With PET-MAD-S 1.6 (machine-learned potential), we obtain for KCaAs (P4/nmm) an elastic stiffness constant C44 of 6.86 GPa, a Poisson's ratio (Hill) of 0.290, a polycrystalline longitudinal sound velocity of 3.949 km s⁻¹, a polycrystalline transverse sound velocity of 2.149 km s⁻¹ and a Debye temperature derived from elastic moduli of 221.9 K.
Calculations on Zn2Ga2O5 (R3m) with MACE-MPA-0+D3(BJ) (machine-learned potential) yield an elastic stiffness constant C44 of 49.68 GPa, a Poisson's ratio (Hill) of 0.368, a polycrystalline longitudinal sound velocity of 6.282 km s⁻¹, a polycrystalline transverse sound velocity of 2.872 km s⁻¹ and a Debye temperature derived from elastic moduli of 430.6 K.
Calculations on CaSn2S3 (I4/mmm) with DFT-PBEsol yield an elastic stiffness constant C44 of 17.49 GPa, a Poisson's ratio (Hill) of 0.274, a polycrystalline longitudinal sound velocity of 4.859 km s⁻¹, a polycrystalline transverse sound velocity of 2.709 km s⁻¹, a Debye temperature derived from elastic moduli of 313.9 K and a median optical transition energy of 1.875 eV.
Calculations on SrPdH2 (R-3m) with PET-OMat-S (machine-learned potential) yield an elastic stiffness constant C44 of 6.60 GPa, a Poisson's ratio (Hill) of 0.355, a polycrystalline longitudinal sound velocity of 3.288 km s⁻¹, a polycrystalline transverse sound velocity of 1.558 km s⁻¹ and a Debye temperature derived from elastic moduli of 200.5 K.